DFT results

Compound & Space group & Theory & Remark & E$_{form}$ [eV per atom] \\
\hline
TaSi$_{2}$CGe$_{2}$ & Imm2, no. 44 & r²SCAN+rVV10 & doubtful: it includes the strain energy of another functional's geometry & 0.28 \\
Hf4Ta2Nb2SiGe3 & C2 & OFR2 & doubtful: it includes the strain energy of another functional's geometry & -0.64 \\
TaWMo$_{2}$ & Cmmm, no. 65 & GGA-PBEsol & - & -0.07 \\
YSc2InN4 & Cmmm & PET-OMAD-S (machine-learned potential) & - & -1.42 \\